Calculated properties

Bi2ZnFeTe5 [P2/m] by r²SCAN+rVV10 → cell volume per atom 32.0 A^3/atom
monoclinic VMoC [P2_1/c] by r²SCAN → cell volume per atom 11.6 A^3/atom
trigonal Zr2PON [P3m1] by r²SCAN+rVV10 → cell volume per atom 14.3 A^3/atom
monoclinic K3Cu2Cl9 [C2/c] by r²SCAN → cell volume per atom 25.2 A^3/atom